Computed values

r²SCAN predicts that a (1 1 0)-oriented Fe5Co4 surface in #139 (film 5.9 angstroms in thickness) has a surface energy σ of 2.61 J/m^2. r²SCAN predicts that a (11-20)-oriented YScCS surface in #186 (film 5.3 angstroms in thickness) has an EA of 3.04 eV.